Computed values

| formula | symmetry | functional | remark | calculated band gap [eV] | observed |
|---|---|---|---|---|---|
| Cr15AcSr15AtO64 | P-4 | HSE06 hybrid DFT | - | 1.6 | - |
| Ti7N8 | Fmm2 | r2SCAN meta-GGA | - | 0.0 | - |
| AlTlTeO6 | P321 | HSE06 hybrid DFT | - | 2.8 | - |
| antifluorite K2O | Fm-3m | GW (G0W0 from r2SCAN) | - | 3.8 | - |
| GaBiO3 | R3c | r2SCANh | - | 4.3 | - |
| double perovskite TaAlCa2O6 | - | HSE06 hybrid DFT | - | 5.9 | - |
| Al4AgNa3O8 | P-4 | HSE06 hybrid DFT | - | 3.8 | - |
| GaO | R-3m | DD-r2SCANH with spin-orbit coupling | - | 2.6 | - |
| Sn5CdHg6Cu11BTe24 | P1 | HSEsol | - | 0.5 | - |
| Sn2Hf2Sr6Ba2O14SeS | C2 | HSE06 hybrid DFT | - | 4.2 | - |
| Bi2Sr7O12 | R32 | HSE06 hybrid DFT | - | 3.4 | - |
| AlZnPS | R3m | r2SCANh | - | 3.1 | - |
| Ta8CuY4NaCs2O28 | C2 | HSE06 hybrid DFT | - | 3.6 | - |
| CdPb4Se5 | R-3m | r2SCAN+rVV10 | - | 0.7 | - |
| RbZr10O4N8 | P2/m | r2SCAN meta-GGA | - | 0.0 | - |
| CaSi2Se5 | Cmce | HSE06 hybrid DFT | - | 2.8 | - |
| PtCo3 | P2/c | r2SCAN meta-GGA | - | 0.0 | - |
| CrSi11O25 | P1 | r2SCAN meta-GGA | - | 3.2 | - |
| Nd2MgSiO6 | P21/c | HSE06 hybrid DFT | 4f levels left out | 5.3 | - |
| In3MgTe4 | Pm-3m | r2SCAN+rVV10 | - | 0.0 | - |
| Ru15RhSi16 | Fm-3m | r2SCAN meta-GGA | - | 0.0 | - |
| Li2TeO4 | P4122 | G0W0 with spin-orbit coupling | - | 5.6 | - |
| Hg30GdLiSe8S24 | Cm | HSE06 hybrid DFT | - | 0.7 | - |
| Ag2Se | P21/c | HSE06 hybrid DFT | - | 0.6 | Ag2Se (P212121): band gap = 0.08 eV (293 K) |